Calculated properties

According to RPBE ΔSCF on r²SCAN+rVV10 geometries, a C atom (bonded to 3 H and Si; one of 2 alike) of intact adsorbed SiMe2(NMe2)2 on Mo(110) (clean surface) (coverage 0.89 per nm²) (remark: not checked against measurements; at best metastable, as a reacted form is lower; the hole is probably overscreened in this small cell) has a core-level C 1s binding-energy shift (relative to C bonded to 3 H and Si in gaseous SiMe2(NMe2)2, after adding the adsorbate-free surface's work function) of -0.41 eV. According to HSE06 ΔSCF on r²SCAN+rVV10 geometries, a C atom (bonded to 3 H and C) of intact adsorbed EtOH on hydroxylated wurtzite ZnO(0001), with 5.6 bridging OH per nm² (coverage 0.92 per nm²) (remark: not checked against measurements; the slab has an unscreened polarization field; at best metastable, as a reacted form is lower; a bond of the surface opens) has a core-level C 1s binding-energy shift (relative to C bonded to 3 H and C in gaseous EtOH) of -2.03 eV. At the RPBE ΔSCF on r²SCAN+rVV10 geometries level, a C atom (bonded to H, 2 C and Ru, and to Ru of the surface; one of 2 alike) of intact adsorbed (benzene)(1,3-cyclohexadiene)ruthenium on pristine RuAl (110) facet (coverage 1.00 per nm²) (remark: not checked against measurements; partly dissociated, with a bond stretched by over 18%; at best metastable, as a reacted form is lower) shows a core-level C 1s binding-energy shift (relative to C bonded to H, 2 C and Ru in gaseous Ru(C6H6)(chd), 1.42, 1.43 and 2.13 Å from its heavy neighbours, after adding the adsorbate-free surface's work function) of -0.07 eV. According to r²SCAN ΔSCF on r²SCAN+rVV10 geometries, a C atom (in C2H3O2; bonded to 2 O and C) of reacted acetic acid (split into C2H3O2 (on Hf) and H (on O)) on clean monoclinic HfO₂(1̄11) surface (coverage 0.76 per nm²) (remark: not checked against measurements; other products may be lower; less sure, as electrons probably drifted into a level that the hole pulls down) has a core-level C 1s binding-energy shift (relative to C bonded to 2 O and C in gaseous AcOH) of -1.27 eV and a final-state (screening) part of the C 1s shift (relative to C bonded to 2 O and C in gaseous AcOH) of -2.01 eV. At the PBEsol ΔSCF on r²SCAN+rVV10 geometries level, a C atom (bonded to 2 H, O and C) of intact adsorbed EtOH on dried amorphous SiO2, with strained, exposed Si and 1.4 free OH per nm² (coverage 0.69 per nm²) (remark: not checked against measurements; one small patch, and a learned potential made the glass; the surface is metastable, as it has a lower form) shows a core-level C 1s binding-energy shift (relative to C bonded to 2 H, O and C in gaseous EtOH) of 1.14 eV. According to r²SCAN ΔSCF on r²SCAN+rVV10 geometries, a C atom (in C4H8O; bonded to H, O and C, and to N of the surface) of reacted butanal (inserted into a surface Si-N bond) on a-Si₃N₄ with 4.3 NH₂/nm² and 4.3 NH/nm² (coverage 0.86 per nm²) (remark: not checked against measurements; one small patch, and a learned potential made the glass; the surface is metastable, as it has a lower form; other products may be lower) has a core-level C 1s binding-energy shift (relative to C bonded to H, O and C in gaseous butanal) of -2.71 eV, an initial-state part of the C 1s shift (relative to C bonded to H, O and C in gaseous butanal) of -0.89 eV and a final-state (screening) part of the C 1s shift (relative to C bonded to H, O and C in gaseous butanal) of -1.82 eV. At the RPBE ΔSCF on r²SCAN+rVV10 geometries level, a C atom (bonded to N and 2 C; 2.8 Å above the adsorbate-free surface's top heavy atom) of intact adsorbed benzotriazole on Ru(0001) with one hcp-bound O atom per four top-layer Ru atoms (2×2 periodicity) (coverage 0.99 per nm²) (remark: not checked against measurements) shows a core-level C 1s binding-energy shift (relative to C bonded to N and 2 C in gaseous benzotriazole, 1.36, 1.39 and 1.41 Å from its heavy neighbours, after adding the adsorbate-free surface's work function) of -0.94 eV. According to r²SCAN ΔSCF on r²SCAN+rVV10 geometries, a C atom (in C4H10Al; bonded to 3 H and C; C-C 1.54 Å) of reacted AlEt3 (split into C4H10Al (on O) and C2H5 (on Ga)) on non-crystalline InGaZnO₄ carrying 6.9 OH per nm² of surface (coverage 0.86 per nm²) (remark: not checked against measurements; one small patch, and a learned potential made the glass; the surface is metastable, as it has a lower form; other products may be lower) has a core-level C 1s binding-energy shift (relative to C bonded to 3 H and C in gaseous AlEt3) of -0.46 eV, an initial-state part of the C 1s shift (relative to C bonded to 3 H and C in gaseous AlEt3) of 0.76 eV and a final-state (screening) part of the C 1s shift (relative to C bonded to 3 H and C in gaseous AlEt3) of -1.22 eV.